First-principles data

According to PET-OMAD-S (machine-learned potential), BiSbTe2S (Cm) (remark: doubtful: it includes the strain energy of another functional's geometry) has an energy relative to the composition-weighted average of BiSbTe3 and BiSbS3 in their R3m forms of 22.79 meV/atom.